First-principles data

crystal & symmetry & method & result \\
\hline
Ge2Pt3Sr & No. 194 & r2SCAN & ε″ (interband, 3 eV) 9.8; ε″ (interband, 5 eV) 6.8 \\
B4Mg2Ru5 & No. 55 & r2SCAN & ε″ (interband, 0.5 eV) 38; ε″ (interband, 0.75 eV) 22; ε″ (interband, 1 eV) 13; ε″ (interband, 1.25 eV) 13; ε″ (interband, 1.5 eV) 17; ε″ (interband, 2 eV) 19 \\
NbPdRu2 & No. 123 & r2SCAN & ε″ (interband, 3 eV) 28; ε″ (interband, 5 eV) 8.5 \\
PdRh2Y4 & No. 166 & r2SCAN & ε″ (interband, 3 eV) 8.9; ε″ (interband, 5 eV) 9.5 \\
GeRu5Ta4 & No. 123 & r2SCAN & ε″ (interband, 0.5 eV) 110; ε″ (interband, 0.75 eV) 42; ε″ (interband, 1 eV) 23; ε″ (interband, 1.25 eV) 24; ε″ (interband, 1.5 eV) 21; ε″ (interband, 2 eV) 21 \\
Ge4Ni5Sr2 & No. 12 & r2SCAN & ε″ (interband, 0.5 eV) 63; ε″ (interband, 0.75 eV) 29; ε″ (interband, 1 eV) 23; ε″ (interband, 1.25 eV) 21; ε″ (interband, 1.5 eV) 19; ε″ (interband, 2 eV) 13 \\
Al2Au4Cu3 & No. 12 & r2SCAN & ε″ (interband, 3 eV) 8.3; ε″ (interband, 5 eV) 5.7 \\
GaGeIr & No. 216 & r2SCAN & ε″ (interband, 0.5 eV) 36; ε″ (interband, 0.75 eV) 38; ε″ (interband, 1 eV) 34; ε″ (interband, 1.25 eV) 25; ε″ (interband, 1.5 eV) 12; ε″ (interband, 2 eV) 7.3 \\
CaPtRh & No. 74 & r2SCAN & ε″ (interband, 0.5 eV) 48; ε″ (interband, 0.75 eV) 63; ε″ (interband, 1 eV) 51; ε″ (interband, 1.25 eV) 44; ε″ (interband, 1.5 eV) 37; ε″ (interband, 2 eV) 19 \\
Mg3RhBi & Pm & r2SCAN & ε″ (interband, 0.5 eV) 50; ε″ (interband, 0.75 eV) 43; ε″ (interband, 1 eV) 40; ε″ (interband, 1.25 eV) 29; ε″ (interband, 1.5 eV) 25; ε″ (interband, 2 eV) 19 \\
Ca2Pd3PtSi4 & No. 115 & r2SCAN & ε″ (interband, 0.5 eV) 55; ε″ (interband, 0.75 eV) 59; ε″ (interband, 1 eV) 39; ε″ (interband, 1.25 eV) 26; ε″ (interband, 1.5 eV) 18; ε″ (interband, 2 eV) 11 \\
CuRh2Zn8 & No. 71 & r2SCAN & ε″ (interband, 3 eV) 10; ε″ (interband, 5 eV) 6.8 \\